Simulation summary

[PBE+D3(BJ)] ReW₂TaSe₈ [Pmm2], vanadium dopant on a W site (site 1 of 2), 1 out of 4: lattice constant a = 3.335 Å, b-axis length = 12.42 Å, c-axis length = 5.726 Å, mean dopant–neighbour distance over the 6 closest atoms = 2.501 Å, volume change per atom = -0.212 %